| Crystal | Symmetry | System | Theory | Remark | Result |
|---|---|---|---|---|---|
| C$_6$H$_{11}$NS$_5$ | P1, no. 1 | - | DFT (LDA) | doubtful | conduction-band effective mass 3.63 m₀ |
| Ga$_2$Pt$_3$Mg$_3$ | Immm, no. 71 | - | DFT-r2SCAN | - | enthalpy of formation -0.71 eV/atom |
| V$_2$CrCN$_2$ | Fmmm, no. 69 | +0.5% biaxial strain in the (001) plane | BEEF-vdW | - | DOS near E$_F$ (about ±0.4 eV) 0.715 states/eV per atom; maximum local spin moment 1.540 μB |
| SnFeSc$_3$ | Pm$\bar{3}$m, no. 221 | - | MVS | - | DOS near E$_F$ (about ±0.2 eV) 0.560 states/eV per atom |
| ordered Ga$_{0.25}$Al$_{0.75}$P | Amm2, no. 38 | - | DFT-HSE06 | - | theoretical band gap 2.29 eV |
| Co$_5$Ir | P$\bar{6}$2m, no. 189 | +1.2% shear strain between [1-100] and [0001] | DFT-r2SCAN | - | DOS near E$_F$ (about ±0.2 eV) 0.752 states/eV per atom; spin polarisation in the vicinity of the Fermi level -65.21 %; maximum local spin moment 1.930 μB; strain-induced change in total energy 0.537 meV atom⁻¹; stress in shear 1.221 GPa |
| K2ZnGeSe4 | P4/nbm, no. 125 | - | DFT-PBEsol | - | enthalpy of formation -0.79 eV/atom |
| Sn$_3$Cd$_4$Se$_2$Te$_5$ | R3m, no. 160 | - | PET-OMat-S (machine-learned potential) | - | atomic volume 29.0 Å³ per atom |
| ordered GaTa$_{0.25}$Nb$_{0.75}$O$_4$ | C2, no. 5 | -1.2% uniaxial strain along [001] | DFT-HSE06 | - | maximum first-shell bond length around niobium 2.147 Å; mean transverse strain ε$_{trans}$ 0.291 % |
| Ni$_2$MgO$_3$ | Immm, no. 71 | - | DFT-PBEsol | not the ground state | net magnetization 0.60 μB/atom |
| Pd$_2$ScSb | Fm$\bar{3}$m, no. 225 | - | DFT-r2SCAN | doubtful: the cell is unstable against strain in DFT | second-order elastic constant C$_{11}$ 111.1 GPa; second-order elastic constant C$_{12}$ 140.3 GPa; second-order elastic constant C$_{44}$ 57.10 GPa |
| GaCuMn$_4$C$_2$ | P$\bar{6}$m2, no. 187 | - | MACE-MPA-0 (machine-learned potential) | - | isotropic shear modulus μ (Hill approximation) 76.72 GPa; Hill-averaged Young's modulus 191.2 GPa; second-order elastic constant C$_{11}$ 246.0 GPa; second-order elastic constant C$_{12}$ 78.00 GPa; second-order elastic constant C$_{13}$ 72.29 GPa; second-order elastic constant C$_{33}$ 200.4 GPa |
| ZnBaSi | P6$_3$/mmc, no. 194 | - | DFT-PBEsol | - | bulk modulus B 49 GPa |
| SnCuAu$_2$Te$_4$ | I$\bar{4}$2m, no. 121 | - | PET-MAD-S 1.6 (machine-learned potential) | - | second-order elastic constant C$_{44}$ 21.81 GPa; Poisson's ratio (Hill) 0.384; v$_L$ (polycrystal) 3.111 km/s; speed of sound (shear waves, polycrystal) 1.349 km/s; θ$_D$ from the mean sound velocity 145.4 K |
| GaFe$_3$Mn$_2$S$_8$ | R$\bar{3}$m, no. 166 | - | DFT-r2SCAN | doubtful: the cell isn't fully relaxed | enthalpy of formation -0.65 eV/atom |
| ordered GaTe$_{0.5}$Se$_{0.5}$ | - | nanosheet | HSEsol | doubtful | electron affinity χ 3.82 eV |
| NbCoSr$_2$O$_6$ | Fm$\bar{3}$m, no. 225 | - | mBJ | - | theoretical minimum vertical band gap 3.120 eV |
| Au$_3$PdZr$_2$ | P4mm, no. 99 | - | vdW-DF | doubtful: it includes the strain energy of another functional's geometry | enthalpy of formation -0.63 eV/atom |
| In$_3$NAs$_2$ | P3m1, no. 156 | at 1 GPa | DFT (LDA) | - | theoretical band gap 0.00 eV |
| Ga$_3$PdSr$_2$ | P6$_3$/mmc, no. 194 | - | BEEF-vdW | - | DOS near E$_F$ (about ±0.4 eV) 0.485 states/eV per atom; ΔE relative to P$\bar{6}$m2 43.30 meV atom⁻¹ |
| TiMg$_2$SiN$_4$ | Pm, no. 6 | - | DFT-r2SCAN | - | atomic volume 11.5 Å³ per atom |
| C10H12As2O4 | P-1 | - | rVV10 | without LO-TO splitting | maximum zone-center phonon frequency (no LO-TO splitting) 3102 cm-1 |
| ordered Hf$_{0.5}$Ti$_{0.5}$Zr$_2$In$_2$ | P4/m, no. 83 | - | DFT-PBEsol | - | atomic volume 21.8 Å³ per atom |
| Al$_4$Ga$_2$N$_3$As$_3$ | P3m1, no. 156 | - | MACE-MPA-0 (machine-learned potential) | without LO-TO splitting | maximum zone-center phonon frequency (no LO-TO splitting) 707 cm-1 |